Simulation summary

## Ca2Zn4AlGe3 [P-4m2]
HSE06 results
density of states within about 0.4 eV of the Fermi energy: 0.158 states/eV per atom

## AgCu3Al12 [Fmmm], substitutional Au impurity at the Cu site (next to 4 Ag and 8 Al), sublattice concentration 1/6
GGA-PBEsol results
remark: doubtful: it relaxed to a cell whose proportions differ from the given one's by over 8%
ΔE_sub: -0.37 eV

## SrFeCr2O8 [P-3], substitutional Cl impurity at the O site (1-fold site), sublattice concentration 1/24
r²SCAN results
density of states within about 0.4 eV of the Fermi energy: 0.209 states/eV per atom
spin polarization near the Fermi level: -68.72 %
net magnetic moment of the simulation cell (spin only): 15 Bohr magnetons
highest spin moment of any atom: 3.777 Bohr magnetons

## Ba2SrCa [P4mm], neutral antisite Ba on the Sr sublattice, 32 atoms per supercell
GGA-PBEsol results
density of states within about 0.4 eV of the Fermi energy: 1.388 states/eV per atom

## YCu3Se3 [R-3], Mg substituting for Cu, 1 in 12
r²SCAN results
ΔE_sub: -0.17 eV

## Hg3S2Se(0 1 0) surface [Cmc21], film thickness 10.9 Å
LDA results
calculated band-gap energy: 0.47 eV

## TiNb2Si3Ge3 [C2]
optB86b-vdW results
remark: doubtful: it includes the strain energy of another functional's geometry
E_form: -0.46 eV per atom

## MgY4In3 [I4/mmm]
r²SCAN results
atomic volume: 26.5 A^3/atom

## Pd7Cu3 [C2/m], neutral Pd vacancy (site 1 of 4), 30-atom cell
GGA-PBEsol results
density of states within about 0.4 eV of the Fermi energy: 1.075 states/eV per atom

## GaB2P3(1 0 0) surface [Imm2], film thickness 5.1 Å
HSE06 results
mean NN distance: 2.006 angstrom
slab thickness between the outermost nuclei: 3.992 angstrom
smallest interatomic separation: 1.919 angstrom

## Hf2CuSi4(0 0 1) surface [Cmcm], film thickness 3.6 Å
BEEF-vdW results
density of states within about 0.2 eV of the Fermi energy: 0.577 states/eV per atom

## NbPt5Pd2 [I4/mmm]
r²SCAN results
density of states within about 0.4 eV of the Fermi energy: 0.819 states/eV per atom

## Zr2ZnSi(0 1 0) surface [Amm2], film thickness 3.8 Å
r²SCAN results
vacuum work function: 3.75 eV

## PdCuO2 [R-3m]
GGA-PBEsol results
atomic volume: 10.9 A^3/atom

## BaPdAgZn(11-20) surface [R3m], film thickness 6.7 Å
HSE06 results
vacuum work function: 3.05 eV

## Pb3SSeTe [C2/m]
optB86b-vdW results
remark: doubtful
electron effective mass: 0.14 m0

## NbZn2Ga [P4/mmm], neutral Ga vacancy, 32-atom cell, from the pure elements
PET-MAD-S 1.6 (machine-learned potential) results
defect formation enthalpy ΔH_f: 1.85 eV

## Ta2Mo [P4/nmm]
r²SCAN results
atomic volume: 17.2 A^3/atom

## Pd3Cu2In(0 1 0) surface [Cmmm], film thickness 6.2 Å
HSE06 results
remark: doubtful: it includes the strain energy of another functional's geometry
γ_surf: 1.16 J/m2

## hexagonal ZnSe, substitutional Ta impurity at the Zn site, doped with 12.5% tantalum
WC results
net magnetic moment of the simulation cell (spin only): 2.966 Bohr magnetons
highest spin moment of any atom: 1.548 Bohr magnetons

## MgPd6Ag5(0 1 0) surface [Cmmm], film thickness 18.0 Å
MS0 results
remark: doubtful: it includes the strain energy of another functional's geometry
γ_surf: 1.31 J/m2

## TiNb3C2N2 [R3m], neutral H interstitial, relative to the pure elements, supercell of 32 atoms
LDA results
remark: doubtful: it includes the strain energy of another functional's geometry
defect formation enthalpy ΔH_f: 1.22 eV

## FeRhCu2(1 0 0) surface [I-4m2], film thickness 5.5 Å
HSE06 results
remark: doubtful: it includes the strain energy of another functional's geometry
γ_surf: 1.83 J/m2

## Hf3Zr2Ge3 [P63/mcm], substitutional Ga impurity at the Ge site, sublattice concentration 1/12
PET-OMat-S (machine-learned potential) results
ΔE_sub: 0.61 eV

## TiNbGa6 [P4/mmm], neutral Nb vacancy, relative to the pure elements, supercell of 32 atoms
PET-OMat-S (machine-learned potential) results
defect formation enthalpy ΔH_f: 1.56 eV

## Ag3CuCl4 [I-42m], substitutional Mn impurity at the Cu site, sublattice concentration 1/4
RS-DDH results
remark: doubtful: the moment doesn't fit the electron count, so bands are partly filled on this k-mesh
calculated largest spacing between adjacent energy levels near the Fermi level: 1.570 eV
calculated energy separation between the highest filled and lowest empty states: 0.000 eV
net magnetic moment of the simulation cell (spin only): 5.25 Bohr magnetons
highest spin moment of any atom: 4.503 Bohr magnetons

## WRh(1 0 0) surface [Pmma], film thickness 6.6 Å
GGA-PBEsol results
density of states within about 0.2 eV of the Fermi energy: 0.962 states/eV per atom

## Cd4STe3 [Pmm2], substitutional Al impurity at the Cd site (next to 4 Te), sublattice concentration 1/16
HSE06 results
remark: doubtful: it includes the strain energy of another functional's geometry
ΔE_sub: 0.93 eV

## SrMg3Cu8 [P3m1], substitutional Mn impurity at the Mg site (next to 12 Cu and 4 Mg), sublattice concentration 1/9
GGA-PBEsol results
ΔE_sub: 1.18 eV

## LaIrAl [Pnma]
GGA-PBEsol results
θ_D^el: 218.6 K

## Sc3GeN(1 0 0) surface [P4/mbm], film thickness 12.2 Å
r²SCAN results
mean NN distance: 2.291 angstrom
slab thickness between the outermost nuclei: 11.52 angstrom
smallest interatomic separation: 2.045 angstrom

## RuPt4Pd3 [I4/mmm], neutral Pd vacancy (next to 8 Pt and 4 Ru), 32 atoms per supercell
r²SCAN results
mean outward NN displacement Δr around the defect: -0.068 angstrom
maximum host-atom displacement Δr_max: 0.100 angstrom